Formula, Symmetry, System, Functional, net magnetization [μB/atom]
CoNi, R-3m, "(10-10) facet, 3.5 Å film", AM05, 1.25
Fe, -, "slab cut parallel to the (111) plane, about 8 Å thick, with Ag for the outermost Fe", PBE, 2.03